MgNb2O6 (magnesium niobate) (P-421m, No. 113), (100) surface plane, thickness t = 9.5 Å by PBEsol -> ionization potential 7.52 eV
BiSbTe3 (Cm, No. 8) by PBE+D3(BJ) -> mean interlayer distance 10.03 Å
ZrSnGeSi3N8 (Pm) by PW91 -> enthalpy of mixing ΔH_mix from the Pm end members Sn2GeSi3N8 and Zr2GeSi3N8 7.049 meV atom⁻¹
Ta2NbSi6 (C222, No. 21), neutral Ta-on-Si antisite defect (Ta_Si) (next to 3 Nb, 9 Si and 2 Ta), 36-atom supercell, elemental reference states by PBEsol -> E_f 2.29 eV
SrCaPt2Cd (Imm2, No. 44) by PBEsol -> volume 23.0 A^3/atom
γ-InSe (R3m), sheet, 1 layer by PBE+D3(BJ) -> calculated minimum direct energy gap 1.700 eV [experiment: bulk InSe (rhombohedral, R3m): smallest direct gap 1.35 eV]
HfSn2S5Se (Cm, No. 8) by HSE06@PBE -> calculated minimum direct energy gap 1.928 eV
GeSi2 (C2/m, No. 12), neutral Ge-site vacancy (V_Ge) (next to 3 Ge and 1 Si), periodic cell with 72 atoms by LAK -> calculated max. energy gap near EF 0.252 eV, calculated energy gap between occupied and unoccupied states 0.000 eV
SrCu2O2 (I41/amd, No. 141), N at the O position (N_O), 12.5% N doping by PBE (remark: doubtful) -> atomic volume change ΔΩ/Ω0 0.942 %
SrAl2Si2 (P-3m1, No. 164), neutral Al-site vacancy (V_Al), periodic cell with 30 atoms by PBE+D3(BJ) -> electronic density of states near the Fermi level (within about 0.4 eV) 0.285 states/eV per atom
NaSnP (P63mc, No. 186), Bi at the Sn position (Bi_Sn), 1 in every 8 substituted by r²SCAN -> substitutional energy 1.06 eV
Ga4SeS2Te3 (Cm, No. 8) by LDA (remark: doubtful: it includes the strain energy of another functional's geometry) -> enthalpy of mixing ΔH_mix from the Cm end members Ga4Se3Te3 and Ga4S3Te3 20.41 meV atom⁻¹
NiAgIn4(100) (I422, No. 97), thickness t = 10.2 Å by PBE -> mean nearest-neighbour distance 2.704 Å, distance between the top and bottom atomic planes of the slab 8.790 Å, shortest interatomic distance d_min 2.636 Å
Pd (Fm-3m), (001) surface, 11.7 Å film by r²SCAN -> mean nearest-neighbour distance 2.759 Å, distance between the top and bottom atomic planes of the slab 9.733 Å, shortest interatomic distance d_min 2.756 Å
BaNa9(11-20) (P-6m2, No. 187), thickness t = 5.8 Å by PBE -> γ_surf 0.22 J/m^2
MgGeN2 (magnesium germanium nitride) (P3m1, No. 156), (11-20) surface plane, thickness t = 6.4 Å by PET-MAD-S 1.6 (machine-learned potential) -> γ_surf 1.30 J/m^2
AgAuSSe(11-20) (R3m, No. 160), thickness t = 4.0 Å by rSCAN -> work function Φ 5.87 eV
ScInSi2O7 (C2), Ga substituting for Si, 1 in 6 by PBEsol -> substitutional energy 5.65 eV
pyrite-type tin dioxide by PBEsol -> calculated minimum direct energy gap 0.917 eV [experiment: SnO2 (P42/mnm): band gap 3.6 eV (n-type)]
Zr2SeTe3 (P3m1, No. 156), neutral Te-site vacancy (V_Te) (site 3 of 3), 24-atom supercell, elemental reference states by LDA (remark: doubtful: it includes the strain energy of another functional's geometry) -> E_f 3.11 eV
In2AlSb3 (P3m1, No. 156), neutral In-site vacancy (V_In) (site 2 of 2), 24-atom supercell, elemental reference states by PBEsol (remark: doubtful) -> E_f 2.02 eV
ScInN2 (R-3m, No. 166), neutral In-site vacancy (V_In), periodic cell with 28 atoms by r²SCAN (remark: doubtful: the moment doesn't fit the electron count, so bands are partly filled on this k-mesh) -> calculated max. energy gap near EF 2.335 eV, calculated energy gap between occupied and unoccupied states 0.000 eV
InAl3, (0001)-oriented slab, thickness: approx. 8 Å by PBE -> unit cell dimension a 5.926 Å, mean nearest-neighbour distance 2.905 Å, height difference Δz between the highest and lowest atoms 5.508 Å
Pd2SnGe(100) (Pmn21, No. 31), thickness t = 5.4 Å by LDA (remark: doubtful) -> electronic density of states near the Fermi level (within about 0.2 eV) 0.459 states/eV per atom
MoPBr, neutral P-site vacancy (V_P) in a sheet, periodic cell with 36 atoms by PBE -> calculated max. energy gap near EF 0.223 eV, calculated energy gap between occupied and unoccupied states 0.000 eV
InTaS2Se2 (Pm, No. 6), 2D sheet, 1 monolayer by r²SCAN (remark: doubtful) -> ionization potential 5.88 eV
Co2Ni3Si10 (C2/m), Pt substituting for Ni (site 2 of 2), 1 in 6 by PBE -> unit cell dimension a 6.643 Å, b-axis length 19.27 Å, lattice constant c 3.845 Å, ⟨d⟩ from the doped site to its 8 NNs 2.477 Å, atomic volume change ΔΩ/Ω0 2.511 %
Janus SnSSe (P3m1), sheet, 3 layers by LDA (remark: doubtful) -> ionization potential 5.82 eV
SnGeS2Se2 (Pm, No. 6) by vdW-DF-C09 (remark: doubtful: the gap is so narrow that the bands may be inverted) -> electron effective mass 0.39 m_e
LiCd(10-10) (R-3m, No. 166), thickness t = 4.3 Å by PBEsol -> work function Φ 3.58 eV
HfWCN (P3m1, No. 156) by PBEsol -> E_f -0.74 eV atom⁻¹
GeSi3 (Cmcm), (110) surface, 12.7 Å film, hydrogen-capped by PBE -> conduction band minimum below the vacuum level 3.74 eV